Computed values

Calculations on Cu2HgGeS2Te2 (Fmm2) with r2SCAN yield a density of 6.181 g/cm3, an average nearest-neighbor distance ⟨dNN⟩ of 2.423 angstrom, a length of lattice vector a of 8.285 angstrom, a unit-cell parameter b of 8.332 angstrom, a unit-cell edge length c of 11.20 angstrom and an average distance from the Ge site to its 4 nearest neighbors of 2.440 angstrom.
With LDA, we obtain for ordered Zn0.5Hg0.5S0.25Se0.5Te0.25 (Pmm2, #25) a VRH shear modulus G of 21.15 GPa, an isotropic Young's modulus in the Voigt–Reuss–Hill (VRH) scheme of 56.96 GPa, a maximum zone-centre phonon frequency ω_max of the modelled cell of 265.5 cm-1, a Voigt-Reuss-Hill Poisson ratio ν_VRH of 0.346, a polycrystalline longitudinal sound velocity of 3.588 km/s and a S-wave velocity of the polycrystalline material of 1.740 km/s.
With PBEsol, we obtain for cubic ZrO2 (Fm-3m, #225) a VRH shear modulus G of 110.2 GPa, an isotropic Young's modulus in the Voigt–Reuss–Hill (VRH) scheme of 289.0 GPa, an energy relative to the P42/nmc phase of 20.77 meV atom⁻¹, a Voigt-Reuss-Hill Poisson ratio ν_VRH of 0.311 and a polycrystalline longitudinal sound velocity of 7.987 km/s. In the lab, it shows a Young's modulus of 210 GPa (cubic) and a Poisson's ratio of 0.31 (cubic, 298 K). In the lab, ZrO2 (monoclinic, P21/c) shows a shear modulus of 96 GPa (polycrystal, 298 K). In the lab, ZrO2 (phase not stated) shows a longitudinal speed of sound of 7020 m/s (ceramic, sample density 5.70 g/cm3).
Calculations on As2 Cd1 Cs1 K2 Rb1 (R3m, #160) with SCAN+rVV10 yield a mh* (harmonic average over directions) of 1.505 mₑ.